[HSE06 on r2SCAN+rVV10 geometries] rs-ZnS with 41.7 cation% Ca, zero stress, one Zn₂₈Ca₂₀S₄₈ special quasirandom structure (SQS) (remark: not checked against measurements): highest filled level relative to the wurtzite phase's (aligned at the anions) = 0.14 eV, lowest empty level relative to the wurtzite phase's (aligned at the anions) = -0.04 eV
[HSE06 on r2SCAN+rVV10 geometries] GaN:Li,Nb (16.7 and 16.7 cat%, respectively), layered hexagonal structure with the layers fixed flat, zero stress, one Ga₃₂Li₈Nb₈N₄₈ special quasirandom structure (SQS) (remark: not checked against measurements): highest filled level relative to the wurtzite phase's (aligned at the anions) = 0.13 eV, lowest empty level relative to the wurtzite phase's (aligned at the anions) = -0.43 eV
[HSE06 on r2SCAN+rVV10 geometries] GaN:Mg,W (25 and 8.33 cat%, respectively), layered hexagonal structure with the layers fixed flat, zero stress, one Ga₃₂Mg₁₂W₄N₄₈ special quasirandom structure (SQS) (remark: not checked against measurements): highest filled level relative to the wurtzite phase's (aligned at the anions) = 0.18 eV, lowest empty level relative to the wurtzite phase's (aligned at the anions) = -0.43 eV
[HSE06 on r2SCAN+rVV10 geometries] Al₀.₇₅Sc₀.₂₅N:Ca,Hf (4.17 and 4.17 cat%, respectively), layered hexagonal structure with the layers fixed flat, zero stress, one Al₃₂Sc₁₂Hf₂Ca₂N₄₈ special quasirandom structure (SQS) (remark: not checked against measurements): highest filled level relative to the wurtzite phase's (aligned at the anions) = 0.98 eV, lowest empty level relative to the wurtzite phase's (aligned at the anions) = -0.38 eV